Simulation summary

1. AlGaIn2S6 in P-6m2, at 1 gigapascals: PBE effective mass of electrons 0.11 m₀
2. titania (TiO2) in P3221: GLLB-SC effective mass of electrons 1.42 m₀; vs expt.: TiO2 (anatase, I41/amd): electron mass 1 m_e (single crystal)
3. TiSi3O8 in R3m, shear strain of +1.12% between the [0001] and [1-100] directions: LDA (remark: doubtful: the differences between the cells may be largely numerical noise or rounding) effective mass of electrons 4.34 m₀
4. GaInSe2 in P63mc: PBE+D3(BJ) effective mass of electrons 0.08 m₀